crystal; symmetry; system; functional; result
GaAl5As5P; Cm; -; DFT-PBE; mean atomic volume 18.4 Å^3/atom
TaMnSi4; No. 12; (1 0 0)-oriented surface, 15.6 Å thick film; DFT-PBE; "density of states within about 0.2 eV of the Fermi energy 0.461 states/eV per atom; spin polarisation near the Fermi level 5.03 %; largest local magnetic moment (spin contribution) 1.258 μB"
Mn2Fe3; Fmmm; -; MEAM (force field); mean atomic volume 11.9 Å^3/atom
TiNiGe; No. 62; -; DFT (LDA); mean atomic volume 13.1 Å^3/atom